Relaxed structures from a DFT study of CH2OH adsorbed on Rh(111) precovered with 3.0 PF3 per nm²

They can include metastable forms and reference structures, such as a clean host or a free molecule. Learned potentials proposed many of the starting structures, and made any amorphous part.

A slab (CF9H3OP3Rh64), relaxed in rev-vdW-DF2 with the first 32 atoms held:
81
Lattice="10.7803 0 0 -5.3901 9.336 0 0 0 22.5" pbc="T T F"
Rh 0 1.556 6
Rh 2.695 1.556 6
Rh 5.39 1.556 6
Rh 8.085 1.556 6
Rh -1.347 3.89 6
Rh 1.347 3.89 6
Rh 4.043 3.89 6
Rh 6.738 3.89 6
Rh -2.695 6.224 6
Rh 0 6.224 6
Rh 2.695 6.224 6
Rh 5.39 6.224 6
Rh -4.043 8.558 6
Rh -1.348 8.558 6
Rh 1.348 8.558 6
Rh 4.043 8.558 6
Rh 1.347 0.778 8.2
Rh 4.043 0.778 8.2
Rh 6.738 0.778 8.2
Rh 9.433 0.778 8.2
Rh 0 3.112 8.2
Rh 2.695 3.112 8.2
Rh 5.39 3.112 8.2
Rh 8.085 3.112 8.2
Rh -1.347 5.446 8.2
Rh 1.347 5.446 8.2
Rh 4.043 5.446 8.2
Rh 6.738 5.446 8.2
Rh -2.695 7.78 8.2
Rh 0 7.78 8.2
Rh 2.695 7.78 8.2
Rh 5.39 7.78 8.2
Rh 10.776 -0.001 10.35
Rh 2.69 0.003 10.37
Rh 5.386 0.003 10.36
Rh 8.079 0.007 10.382
Rh 1.335 2.336 10.366
Rh 4.032 2.336 10.374
Rh 6.733 2.339 10.382
Rh 9.422 2.342 10.374
Rh -2.695 4.674 10.354
Rh 0.004 4.668 10.409
Rh 2.681 4.666 10.376
Rh 5.388 4.674 10.373
Rh -1.354 7.004 10.38
Rh 1.341 7.003 10.38
Rh 4.034 7.003 10.379
Rh 6.733 7.002 10.378
Rh -0.015 1.54 12.497
Rh 5.372 1.559 12.531
Rh -1.374 3.902 12.523
Rh 4.053 3.897 12.508
Rh 6.732 3.904 12.523
Rh -2.701 6.233 12.527
Rh 2.691 6.236 12.522
Rh -4.049 8.582 12.523
Rh -1.369 8.593 12.526
Rh 1.332 8.571 12.524
Rh 4.036 8.565 12.524
Rh 1.353 3.871 12.59
Rh 2.682 1.576 12.661
Rh 8.076 1.565 12.712
Rh -0.01 6.244 12.709
Rh 5.388 6.237 12.707
C 2.424 2.105 14.64
O 1.571 3.279 14.743
P 8.15 1.613 14.838
P 5.369 6.212 14.839
P -0.033 6.338 14.838
H 0.666 2.991 14.989
H 3.398 2.391 15.061
H 1.97 1.264 15.184
F 9.538 1.896 15.58
F 7.295 2.668 15.646
F 4.589 5.071 15.609
F 6.732 6.097 15.632
F 1.32 6.501 15.633
F 4.775 7.44 15.638
F -0.852 7.459 15.592
F 7.748 0.34 15.68
F -0.597 5.1 15.656

A slab (CF9H3OP3Rh64), relaxed in rev-vdW-DF2 with the first 32 atoms held:
81
Lattice="10.7803 0 0 -5.3901 9.336 0 0 0 22.5" pbc="T T F"
Rh 0 1.556 6
Rh 2.695 1.556 6
Rh 5.39 1.556 6
Rh 8.085 1.556 6
Rh -1.347 3.89 6
Rh 1.347 3.89 6
Rh 4.043 3.89 6
Rh 6.738 3.89 6
Rh -2.695 6.224 6
Rh 0 6.224 6
Rh 2.695 6.224 6
Rh 5.39 6.224 6
Rh -4.043 8.558 6
Rh -1.348 8.558 6
Rh 1.348 8.558 6
Rh 4.043 8.558 6
Rh 1.347 0.778 8.2
Rh 4.043 0.778 8.2
Rh 6.738 0.778 8.2
Rh 9.433 0.778 8.2
Rh 0 3.112 8.2
Rh 2.695 3.112 8.2
Rh 5.39 3.112 8.2
Rh 8.085 3.112 8.2
Rh -1.347 5.446 8.2
Rh 1.347 5.446 8.2
Rh 4.043 5.446 8.2
Rh 6.738 5.446 8.2
Rh -2.695 7.78 8.2
Rh 0 7.78 8.2
Rh 2.695 7.78 8.2
Rh 5.39 7.78 8.2
Rh 2.69 0.002 10.36
Rh 5.383 0.006 10.379
Rh 8.08 0.002 10.353
Rh 10.774 0.002 10.369
Rh 1.339 2.335 10.368
Rh 4.037 2.339 10.381
Rh 6.726 2.341 10.378
Rh 9.422 2.334 10.371
Rh -2.687 4.665 10.414
Rh -0.01 4.668 10.368
Rh 2.695 4.676 10.368
Rh 5.393 4.673 10.356
Rh -1.357 7.002 10.38
Rh 1.34 7.005 10.376
Rh 4.036 7.001 10.381
Rh 6.73 7.003 10.38
Rh 8.069 1.547 12.507
Rh 2.672 1.56 12.53
Rh 1.361 3.895 12.497
Rh 4.036 3.904 12.523
Rh 6.71 3.901 12.527
Rh -0.007 6.24 12.519
Rh 5.38 6.235 12.529
Rh -4.066 8.594 12.526
Rh -1.365 8.569 12.522
Rh 1.34 8.568 12.524
Rh 4.035 8.583 12.522
Rh -1.34 3.88 12.59
Rh -0.013 1.582 12.663
Rh 5.376 1.564 12.708
Rh -2.711 6.245 12.712
Rh 2.688 6.237 12.711
C -0.357 2.063 14.641
O -0.942 3.39 14.744
P 5.392 1.554 14.841
P 2.59 6.188 14.835
P -2.786 6.311 14.84
H -0.239 4.026 14.998
H 9.683 1.364 15.053
H 0.595 2.029 15.19
F 4.837 0.299 15.626
F 6.762 1.691 15.618
F 4.594 2.661 15.639
F 1.653 5.119 15.57
F 7.184 5.213 15.634
F 2.089 7.451 15.644
F -3.362 7.574 15.594
F 3.889 5.906 15.686
F -1.433 6.192 15.662

A slab (CF9H3OP3Rh64), relaxed in rev-vdW-DF2 with the first 32 atoms held:
81
Lattice="10.7803 0 0 -5.3901 9.336 0 0 0 22.5" pbc="T T F"
Rh 0 1.556 6
Rh 2.695 1.556 6
Rh 5.39 1.556 6
Rh 8.085 1.556 6
Rh -1.347 3.89 6
Rh 1.347 3.89 6
Rh 4.043 3.89 6
Rh 6.738 3.89 6
Rh -2.695 6.224 6
Rh 0 6.224 6
Rh 2.695 6.224 6
Rh 5.39 6.224 6
Rh -4.043 8.558 6
Rh -1.348 8.558 6
Rh 1.348 8.558 6
Rh 4.043 8.558 6
Rh 1.347 0.778 8.2
Rh 4.043 0.778 8.2
Rh 6.738 0.778 8.2
Rh 9.433 0.778 8.2
Rh 0 3.112 8.2
Rh 2.695 3.112 8.2
Rh 5.39 3.112 8.2
Rh 8.085 3.112 8.2
Rh -1.347 5.446 8.2
Rh 1.347 5.446 8.2
Rh 4.043 5.446 8.2
Rh 6.738 5.446 8.2
Rh -2.695 7.78 8.2
Rh 0 7.78 8.2
Rh 2.695 7.78 8.2
Rh 5.39 7.78 8.2
Rh 2.695 0.008 10.368
Rh 5.392 0.005 10.356
Rh 10.77 0 10.368
Rh 1.34 2.337 10.376
Rh 4.036 2.333 10.381
Rh 6.73 2.335 10.38
Rh 9.424 2.334 10.38
Rh -0.007 4.674 10.379
Rh 2.69 4.67 10.353
Rh 5.384 4.67 10.369
Rh 8.08 4.67 10.359
Rh -1.353 7.007 10.381
Rh 1.336 7.008 10.378
Rh 4.032 7.002 10.371
Rh 6.729 7.003 10.368
Rh 2.703 9.333 10.414
Rh -0.007 1.571 12.519
Rh 5.38 1.567 12.529
Rh -1.365 3.901 12.522
Rh 1.34 3.9 12.524
Rh 4.035 3.915 12.522
Rh 6.714 3.926 12.526
Rh -2.718 6.227 12.53
Rh 2.679 6.215 12.507
Rh -4.029 8.563 12.497
Rh -1.354 8.572 12.523
Rh 1.319 8.569 12.527
Rh 4.05 8.548 12.59
Rh 2.689 1.569 12.711
Rh 8.07 1.577 12.712
Rh -0.014 6.232 12.708
Rh 5.378 6.25 12.663
C 5.032 6.729 14.642
O 4.446 8.056 14.746
P 2.592 1.522 14.835
P 7.992 1.641 14.841
P -0.004 6.221 14.841
H 5.149 8.692 14.997
H 4.293 6.03 15.056
H 5.985 6.696 15.19
F 1.652 0.456 15.571
F 7.179 0.543 15.632
F 2.096 2.787 15.642
F 7.417 2.905 15.594
F -0.538 4.955 15.623
F 1.36 6.383 15.622
F -0.826 7.311 15.638
F 3.89 1.235 15.686
F 9.344 1.52 15.665
